r2SCAN+rVV10 gives the reaction [C4H9S]* + AlMe2(OiPr) → Me* + [C4H9S]AlMe(OiPr) (AlMe2(OiPr) = isopropoxodimethylaluminium) at a full inhibitor layer of butanethiol (bound by BuSH → C4H9S* + ½ H2; 6.1 per nm²) on clean W(110) (1.48 nm² periodic slab model) (remark: not checked against measurements; an inhibitor lifts off the surface, over an unknown barrier; from a constrained structure, not a true saddle) a ΔE‡ relative to the separated reactants of 3.01 eV and a reaction barrier from the adsorbed state of 3.38 eV.
optB88-vdW//r2SCAN+rVV10 predicts that the reaction NiCp2 → Ni(C5H5)* + C5H5* (NiCp2 = bis(cyclopentadienyl)nickel) at a full inhibitor layer of aniline (bound by aniline → C6H6N* + ½ H2; 4.5 per nm²) on clean TiN(100) surface (1.78 nm² periodic slab model) (remark: not checked against measurements; from a constrained structure, not a true saddle; its electronic state is in doubt) has a reaction barrier from the adsorbed state of 7.84 eV.
transition-state theory on r2SCAN+rVV10 predicts that the reaction MoO2Cl2 → MoO2Cl* + Cl* at a full inhibitor layer of aniline (bound by aniline → C6H6N* + ½ H2; 3.7 per nm²) on clean Cu(110) (1.08 nm² periodic slab, gas held at 10 Pa) (remark: not checked against measurements; an inhibitor lifts off the surface, over an unknown barrier; from a constrained structure, not a true saddle; includes a rearrangement of the surface; the inhibitors move aside, over an unknown barrier; the top may be a constrained point on the way into the layer; with estimated vibrations) has a log10(ν / s⁻¹) of the reaction out of the adsorbed state at 400 °C of 12.2 and a log k (base 10, k in s⁻¹) for the surface reaction from the adsorbed state at 400 °C of 2.5.
transition-state theory on rev-vdW-DF2//r2SCAN+rVV10 predicts that the reaction [C5H14NSi]* + Ru(EtCp)2 → EtCp* + [C5H14NSi]Ru(EtCp)* (Ru(EtCp)2 = bis(ethylcyclopentadienyl)ruthenium) at a full inhibitor layer of (dimethylamino)trimethylsilane (bound by SiMe3(NMe2) → SiC5H14N* + ½ H2; 2.2 per nm²) on clean Ru(101̄0) (0.92 nm² periodic slab, gas held at 10 Pa) (remark: not checked against measurements; from a constrained structure, not a true saddle; its electronic state is in doubt; r2SCAN+rVV10's magnetism here may be an artefact; the final products' energy is unknown; with estimated vibrations) has a log10 of the net turnover frequency in s⁻¹ at 150 °C, neglecting competing reactions of -44.6, a log10 of the net turnover frequency in s⁻¹ at 250 °C, neglecting competing reactions of -36.3 and a log10 of the net turnover frequency in s⁻¹ at 350 °C, neglecting competing reactions of -30.5.